Calculated properties

RuSi (Pm-3m), in biaxial tension in (110), equal strains in the plane, free along its normal / PBEsol (remark: not checked against measurements; in r2SCAN an instability sets in before the peak) / first-peak true stress of the perfect crystal in biaxial tension: 25.4 GPa / in-plane equibiaxial strain ΔL/L0 at the stress peak: 12 %
InAs (F-43m, cubic), under equibiaxial tensile strain in the (111) plane, relaxed along the normal / r2SCAN (remark: not checked against measurements) / first-peak true stress of the perfect crystal in biaxial tension: 10.1 GPa / in-plane equibiaxial strain ΔL/L0 at the stress peak: 20 % / ideal-strength-to-biaxial-modulus ratio: 0.083
Al3Sc (Pm-3m, cubic), L1_2 structure, equibiaxial tension in the (111) plane with equal in-plane strains, free along the normal / RPBE (remark: not checked against measurements; in r2SCAN an instability sets in before the peak) / first-peak true stress of the perfect crystal in biaxial tension: 12.4 GPa / in-plane equibiaxial strain ΔL/L0 at the stress peak: 22 %
TaAl3 (I4/mmm, tetragonal), D0_22 structure, biaxial tension in (001) with ε₁₁ = ε₂₂, σ₃₃ = 0 along the plane normal / RPBE (remark: not checked against measurements) / first-peak true stress of the perfect crystal in biaxial tension: 20.0 GPa / in-plane equibiaxial strain ΔL/L0 at the stress peak: 14 %